| compound | symmetry | system | theory | remark | result |
|---|---|---|---|---|---|
| Al | Fm-3m | (100) biaxial tension, equal in-plane strains, zero out-of-plane normal stress | PBEsol | not checked against measurements | ideal biaxial tensile strength σid (first peak in true stress) 6.37 GPa; in-plane equibiaxial strain ΔL/L0 at the stress peak 9 % |
| Ge | Fd-3m | (100) biaxial tension, equal in-plane strains, zero out-of-plane normal stress | r2SCAN | not checked against measurements | ideal biaxial tensile strength σid (first peak in true stress) 10.7 GPa; in-plane equibiaxial strain ΔL/L0 at the stress peak 17.3 %; σ_ideal/M_biaxial 0.078 |